First-principles data

crystal, space group, functional, remark, "energy of mixing ΔE_mix (reference states: Nb2CuAl3 and Mo2CuAl3, both in space group P63/mmc) [meV per atom]"
Nb3MoCu2Al6, P3m1, HSE06, doubtful: it includes the strain energy of another functional's geometry, -11.91